Simulation summary

Mn₃Pt intermetallic (Pm3̄n) was studied in r2SCAN meta-GGA, where its ΔHf equals -0.23 eV atom⁻¹.

C₇H₉NO₂S (P1) was studied in HSE06+D3(BJ) (remark: doubtful: it includes the strain energy of another functional's geometry), where its ΔHf equals -0.27 eV atom⁻¹.

Within DFT (PBEsol), Rh₂₁PdPt₂ intermetallic (Immm) is found to have a ΔHf of 0.01 eV atom⁻¹.

CdGaAlSe2TeS (P1) was studied in PET-OMAD-S+D3(BJ) (machine-learned potential), where its ΔHf equals -0.60 eV atom⁻¹.

Within r2SCAN meta-GGA, Co2NbGe2 (P4/mbm) is found to have a ΔHf of -0.05 eV atom⁻¹.

Within r2SCAN meta-GGA, Cu₂ZnZrSe₄ (copper zinc zirconium selenide) (I4̄2m) is found to have a ΔHf of -0.77 eV atom⁻¹.

Within SOGGA, Al₅Co₂IrNiRu (Amm2) (remark: doubtful: it includes the strain energy of another functional's geometry) is found to have a ΔHf of -0.69 eV atom⁻¹.

perovskite LuGaO3 (Pnma) was studied in SevenNet-l3i5 (machine-learned potential), where its ΔHf equals -2.75 eV atom⁻¹.

Within r2SCAN meta-GGA, C₂SeSnTi₄ (P6̄m2) is found to have a ΔHf of -1.04 eV atom⁻¹.

Ag2HgSiSTe3 (Cm) was studied in DFT-LDA, where its ΔHf equals -0.10 eV atom⁻¹.

InNi8CuSn2 (P3m1) was studied in MACE-MPA-0 (machine-learned potential), where its ΔHf equals -0.07 eV atom⁻¹.

In₃Se (indium selenide) (I4/mmm) was studied in DFT-LDA (remark: doubtful: it includes the strain energy of another functional's geometry), where its ΔHf equals -0.09 eV atom⁻¹.

Within r²SCAN+D3(BJ), Br₃GeH₄N (R3) is found to have a ΔHf of -0.69 eV atom⁻¹.

Within BEEF-vdW, MnRh₇ intermetallic (Fm3̄m) (remark: doubtful: it includes the strain energy of another functional's geometry) is found to have a ΔHf of -0.05 eV atom⁻¹.

Within PET-OMat-S (machine-learned potential), CsRbNiH₄ (cesium rubidium nickel hydride) (I4̄m2) is found to have a ΔHf of -0.18 eV atom⁻¹.

YVO₃ (yttrium vanadium oxide) (Pm3̄m) was studied in r2SCAN meta-GGA (remark: doubtful), where its ΔHf equals -3.04 eV atom⁻¹.

In2Sb2Al3As7 (R3m) was studied in r2SCAN meta-GGA, where its ΔHf equals -0.20 eV atom⁻¹.

PdZn8 (I4/mmm) was studied in SG4, where its ΔHf equals -0.14 eV atom⁻¹.

Ru₂RhNi₂Pt₅ intermetallic (R3̄m) was studied in DFT (PBEsol), where its ΔHf equals 0.22 eV atom⁻¹.

Zn₃FeS₄ (zinc iron sulfide) (I4̄2m) was studied in DFT (PBEsol), where its ΔHf equals -0.64 eV atom⁻¹.

CuGa2Te4 (Ama2) was studied in DFT-LDA (remark: doubtful: it includes the strain energy of another functional's geometry), where its ΔHf equals -0.19 eV atom⁻¹.

Within SCAN, BiSbSe3 (C2/m) (remark: doubtful: it includes the strain energy of another functional's geometry) is found to have a ΔHf of -0.23 eV atom⁻¹.

GePdS₄ (P2/m) was studied in optPBE-vdW (remark: doubtful: it includes the strain energy of another functional's geometry), where its ΔHf equals -0.34 eV atom⁻¹.

SrPd2Si2 (P4/nmm) was studied in r2SCAN meta-GGA, where its ΔHf equals -0.74 eV atom⁻¹.

Within r2SCAN meta-GGA, VAg₃ intermetallic (P6₃/mmc) is found to have a ΔHf of 0.24 eV atom⁻¹.

Within optB88-vdW, CaMn2C2 (Fddd) (spins ferromagnetic) (remark: doubtful: it includes the strain energy of another functional's geometry) is found to have a ΔHf of -0.28 eV atom⁻¹.

Within r²SCAN+rVV10, MoTiGaC (P-3m1) is found to have a ΔHf of -0.56 eV atom⁻¹.

GePt₄Te₅ (R3̄m) was studied in PET-OMat-S (machine-learned potential), where its ΔHf equals -0.16 eV atom⁻¹.

Within DFT (PBEsol), Ba₂BiOPZn₂ (Cm) is found to have a ΔHf of -1.07 eV atom⁻¹.

Within vdW-DF-C09, BaLa2Nb2O9 (I4/mmm) (remark: doubtful: it includes the strain energy of another functional's geometry) is found to have a ΔHf of -3.45 eV atom⁻¹.

C₂H₁₂F₆N₆Ti (C2/m) was studied in rVV10, where its ΔHf equals -1.18 eV atom⁻¹.

Within SevenNet-0 (machine-learned potential), Fe₃Pd₃Co₂ intermetallic (Pmmm) (remark: doubtful: it relaxed to a cell whose proportions differ from the given one's by over 8%) is found to have a ΔHf of 0.04 eV atom⁻¹.